First-principles data

compound  symmetry  method  result
P3 Si1 Sn1  Pnma  DFT (r2SCAN)  root-mean-square displacement of tin atoms along a at 298 K 0.100 Å; b-axis RMS displacement of Sn at 298 K 0.105 Å; Sn c-axis RMS displacement at 298 K 0.113 Å; root-mean-square displacement of silicon atoms along a at 298 K 0.091 Å; b-axis RMS displacement of Si at 298 K 0.076 Å; Si c-axis RMS displacement at 298 K 0.094 Å
ordered Hf0.5Ti0.5S3  Pm  r2SCAN+rVV10  root-mean-square displacement of hafnium atoms along a at 298 K 0.085 Å; b-axis RMS displacement of Hf at 298 K 0.063 Å; Hf c-axis RMS displacement at 298 K 0.083 Å; root-mean-square displacement of titanium atoms along a at 298 K 0.092 Å; b-axis RMS displacement of Ti at 298 K 0.069 Å; Ti c-axis RMS displacement at 298 K 0.085 Å